Q: What does RPBE//rev-vdW-DF2 give for the reaction H2* → 2 H* on Mo(110) precovered with 10.7 F per nm² (1.12 nm² cell) (remark: the layer has a lower arrangement that the search missed; any barrier to entering the layer is left out)?
A: The energy of the transition state relative to the gas-phase reactant is 0.24 eV.

Task: estimate the optB88-vdW//rev-vdW-DF2 result for SiHI$_2$ on Co/Si-terminated CoSi(100) with 3.4 preadsorbed CO per nm² (supercell area of 1.17 nm²) (remark: the same calculation in rev-vdW-DF2 missed its lab check on clean surfaces).
Answer: formation energy (against HI(g), SiH4(g) and H2(g)) -3.46 eV and change in adsorption energy from the clean surface (positive if weaker) 0.21 eV

Task: estimate the r2SCAN + one-dimensional multiphonon theory with HSE06 coupling result for Al on Hf's site next to a vacancy of O in monoclinic HfO2 [P21/c] (on the O site with 3 Hf neighbours at a mean 2.08 Å, net spin 1 μB at charge +2 and 0 μB at charge +1, in a metastable form at charge +1) (remark: one charge would lose its carrier to a band; the host also self-traps holes; from an extrapolated curve; such values missed their lab check badly, and real capture can be far faster).
Answer: direct multiphonon capture cross-section at 300 K (hole capture at charge +1) 3.8e-22 cm²

Q: What does r2SCAN+rVV10 give for the reaction O-InCl2* + Sb(SiMe3)3 → O-InCl(Sb(SiMe3)2)* + SiMe3Cl (ligand swap with a co-reactant; following O-H* + InCl3 → O-InCl2* + HCl; the grafted In is bonded to one O and one OH of the surface) on α-cristobalite SiO$_2$(101) with 4.9 single Si-OH groups per nm² (1.63 nm² supercell)?
A: The Bader charge of the reacting In atom at the transition state is 1.41 e, the Bader charge of the reacting Cl atom at the transition state is -0.72 e, the Bader charge of the reacting Sb atom at the transition state is -0.38 e and the Bader charge of the reacting Si atom at the transition state is 2.60 e.

Q: What does G0W0@ωB97X-D3(BJ)//ωB97X-D3(BJ) give for gaseous Sn(O)Me2 (name: dimethyloxotin) (remark: not checked against measurements)?
A: The binding energy of occupied level 2 (counted from the highest, with levels of like energy grouped) is 9.3 eV, the binding energy of occupied level 3 (counted from the highest, with levels of like energy grouped) is 10.4 eV, the binding energy of occupied level 4 (counted from the highest, with levels of like energy grouped) is 11.4 eV, the binding energy of occupied level 5 (counted from the highest, with levels of like energy grouped) is 15.0 eV, the binding energy of occupied level 6 (counted from the highest, with levels of like energy grouped) is 15.1 eV and the binding energy of occupied level 7 (counted from the highest, with levels of like energy grouped) is 23.0 eV.

Task: estimate the DFT-r2SCAN result for diffusion of the interstitial N along the coincidence interface of NiAl(110) with Ru(0001) (coincidence lattice with 8:15 surface cells, θ = 30°, ε(Ru) = -0.2%, -2.2%) (remark: this method missed its lab check; an idealized interface).
Answer: migration barrier (along [001]) 1.50 eV, migration barrier (along [1-10]) 1.17 eV, migration barrier in the easiest direction minus the bulk's 0.63 eV and migration barrier in the easiest direction minus the bulk's, plus the segregation energy -0.41 eV

Q: What does LAK ΔSCF on r2SCAN geometries give for an In atom (with a share of the trapped electrons; neighbours O at 2.07, 2.22, 2.23 and 2.34 Å; H at 1.70 Å; nearest metal Ga at 2.88 Å; 1.7 Å from the defect) at an O vacancy with one H 2.3 Å away (charge -1; as H on metal; the missing O was bonded to 4 In; the metals nearest to the vacant site are Ga at 1.6 Å, In at 2.2 Å, In at 2.3 Å, In at 2.6 Å and In at 3.7 Å) in amorphous indium gallium oxide with an atomic In:Ga ratio of 3:1 (remark: not checked against measurements; a learned potential made the glass; it may ionize in a larger cell; metals trap two of the electrons, and in HSE06 such forms are almost never as stable as charge +1; without the cell's charged background, about 0.2 eV higher per unit of positive charge)?
A: The core-level In 3d binding-energy shift (relative to its element's mean in the defect-free film) is 0.23 eV.

Q: What does harmonic transition-state theory on r2SCAN+rVV10//rev-vdW-DF2 give for Al(CH$_3$)$_3$Br* → Al(CH$_3$)$_3$* + Br* on the Al-terminated D0₂₃ ZrAl$_3$(110) surface (remark: the same calculation in rev-vdW-DF2 missed its lab check on barriers; only an estimate, as no saddle converged)?
A: The log10 of the forward rate constant in s⁻¹ (200 °C) is 11.0, the log10 of the forward rate constant in s⁻¹ (300 °C) is 11.2, the log10 of the forward rate constant in s⁻¹ (400 °C) is 11.3 and the log10 of the backward rate constant in s⁻¹ (300 °C, per site at unit coverages) is 5.2.